Pb2SSe (P2/m), +2% biaxial strain in the (010) plane, other dimensions held; PET-MAD-S 1.6 (machine-learned potential); minimum optical phonon frequency ω_min at the Γ point (imaginary modes negative): -53.28 cm⁻¹
BiScO₃ (R32, No. 155); SevenNet-l3i5 (machine-learned potential); minimum optical phonon frequency ω_min at the Γ point (imaginary modes negative): 96.88 cm⁻¹
Ti₂VZrSi₄ (Pmm2, No. 25); SevenNet-l3i5 (machine-learned potential) (remark: doubtful: it relaxed to a cell whose proportions differ from the given one's by over 8%); minimum optical phonon frequency ω_min at the Γ point (imaginary modes negative): 55.43 cm⁻¹
Pd₄PtRuSi₆ (I-42m, No. 121); PET-OMat-S (machine-learned potential); minimum optical phonon frequency ω_min at the Γ point (imaginary modes negative): -101.5 cm⁻¹
ZrTiS2Se2 (P3m1), -4.5% biaxial strain in the (0001) plane, other dimensions held; PBE+D3(BJ); minimum optical phonon frequency ω_min at the Γ point (imaginary modes negative): 43.89 cm⁻¹
ScAuCl₄ (C2/m, No. 12), pressure: 6 GPa; PET-MAD-S 1.6+D3(BJ) (machine-learned potential); minimum optical phonon frequency ω_min at the Γ point (imaginary modes negative): -44.01 cm⁻¹
Al₃In₂P₂As₃ (R3m, No. 160), pressure: 8 GPa; MACE-MPA-0+D3(BJ) (machine-learned potential); minimum optical phonon frequency ω_min at the Γ point (imaginary modes negative): 37.38 cm⁻¹
wurtzite CdSe (P6₃mc, No. 186), uniaxial strain ∥ [0001]: -1.5%; bond-order (force field); minimum optical phonon frequency ω_min at the Γ point (imaginary modes negative): 59.64 cm⁻¹
α-cristobalite SiO₂ (P4₁2₁2, No. 92), -1.5% axial strain along [001] at fixed cross-section; DFT (PBE); minimum optical phonon frequency ω_min at the Γ point (imaginary modes negative): 54.60 cm⁻¹
CuAu-ordered Ga2PAs (P-4m2); DFT (PBEsol); minimum optical phonon frequency ω_min at the Γ point (imaginary modes negative): 85.13 cm⁻¹
SnGeO₄ (P2₁/c, No. 14), (001)-plane biaxial strain: +1.6%, cell clamped out of plane; rigid-ion Morse (force field); minimum optical phonon frequency ω_min at the Γ point (imaginary modes negative): 68.68 cm⁻¹
KLuIrO4 (I4mm); SevenNet-l3i5 (machine-learned potential); minimum optical phonon frequency ω_min at the Γ point (imaginary modes negative): -114.1 cm⁻¹
SrPbGe₂O₆ (P4/mmm, No. 123); SevenNet-0 (machine-learned potential); minimum optical phonon frequency ω_min at the Γ point (imaginary modes negative): -38.40 cm⁻¹
zinc-blende BP (F-43m, No. 216), -4.5% isotropic strain within the (111) plane; DFT (PBEsol); minimum optical phonon frequency ω_min at the Γ point (imaginary modes negative): 847.0 cm⁻¹; mean clamped-ion dielectric constant: 9.432; static refractive index n(0) averaged over directions: 3.071; refractive index difference n_e − n_o: 0.077 [expt.: unstrained BP (F-43m): electronic permittivity 7.8 (300 K), refractive index 3]
ZrGe₂SiO₈ (Cmmm, No. 65), +0.8% isotropic strain within the (001) plane; DFT (PBEsol); minimum optical phonon frequency ω_min at the Γ point (imaginary modes negative): -29.42 cm⁻¹; mean clamped-ion dielectric constant: 4.543; static refractive index n(0) averaged over directions: 2.131
Ta₂LiCsO₆ (Amm2, No. 38); DFT (PBE); minimum optical phonon frequency ω_min at the Γ point (imaginary modes negative): -181.4 cm⁻¹; mean clamped-ion dielectric constant: 4.830
AuCu₃SrSb₂ (R3m, No. 160); MACE-MPA-0 (machine-learned potential); minimum optical phonon frequency ω_min at the Γ point (imaginary modes negative): 31.09 cm⁻¹
CdZnS2 (P3m1); Stillinger-Weber (force field); minimum optical phonon frequency ω_min at the Γ point (imaginary modes negative): 98.31 cm⁻¹
t-Te; PET-OMAD-S (machine-learned potential); minimum optical phonon frequency ω_min at the Γ point (imaginary modes negative): 80.06 cm⁻¹
TaBiSe₄ (Cmmm, No. 65); DFT (PBEsol); minimum optical phonon frequency ω_min at the Γ point (imaginary modes negative): -79.72 cm⁻¹
ZnSiO3 (C2/m), +2% uniaxial strain along [010]; PET-MAD-S 1.6+D3(BJ) (machine-learned potential); minimum optical phonon frequency ω_min at the Γ point (imaginary modes negative): 107.2 cm⁻¹
AlInAsSb (Pmm2, No. 25), uniaxial strain ∥ [001]: +3.6%; vdW-DF-cx; minimum optical phonon frequency ω_min at the Γ point (imaginary modes negative): 53.70 cm⁻¹
Be₂HgSeTe₂ (I-4m2, No. 119); WC (remark: doubtful); minimum optical phonon frequency ω_min at the Γ point (imaginary modes negative): 36.64 cm⁻¹
CoMnV₂As₂ (R3m, No. 160), (11-20)-plane biaxial strain: -4.5%, cell clamped out of plane; DFT (PBE); minimum optical phonon frequency ω_min at the Γ point (imaginary modes negative): 149.1 cm⁻¹